DFT results

formula & symmetry & system & functional & remark & result \\
\hline
amorphous In-Zn oxide (In:Zn = 1:3) & - & O atom (neighbours Zn at 2.01 Å (which has 4 O), Zn at 2.01 Å (5 O), In at 2.09 Å (5 O), Zn at 2.10 Å (4 O)), defect-free, quenched sample 6, 1 eV broadening, energy scale calibrated to ZnO's measured peak & LAK with a full core hole on r2SCAN geometries & not checked against measurements; a learned potential made the glass & peak cross-section of the O K-edge absorption (1st of 5 peaks) 1.05 Mb; peak cross-section of the O K-edge absorption (2nd of 5 peaks) 0.67 Mb; peak cross-section of the O K-edge absorption (3rd of 5 peaks) 0.48 Mb; peak cross-section of the O K-edge absorption (4th of 5 peaks) 0.45 Mb; peak cross-section of the O K-edge absorption (5th of 5 peaks) 0.46 Mb \\
Si2N2O & Cmc21 & P on Si's site, charge -1, C1 symmetry & PBEsol at r2SCAN's lattice & - & bond length P-O (at the defect) 1.618 Å \\
interstitial H hopping along the (011) twin boundary in C54-type TiSi2 & - & with a the shortest axis and c the longest & RPBE & not checked against measurements & segregation energy from the same defect in bulk TiSi2 (negative if bound) -0.43 eV \\
amorphous In-Ga-Zn-O (In:Ga:Zn = 1:2:1) & - & O atom (bonded to 1 In and 2 Ga; 3.14 Å from the defect) at interstitial H (charge +1; as a hydroxyl; nearest metals Ga at 2.4 Å, Zn at 2.6 Å, Ga at 2.7 Å, Ga at 3.3 Å and In at 3.4 Å) & r2SCAN meta-GGA & not checked against measurements; a learned potential made the glass; without the cell's charged background, about 0.2 eV higher per unit of positive charge; with the core hole its sign may differ & initial-state O 1s binding-energy shift (relative to its element's mean in the defect-free film) 0.36 eV; initial-state O 1s binding-energy shift (relative to the same atom without the defect) 0.08 eV \\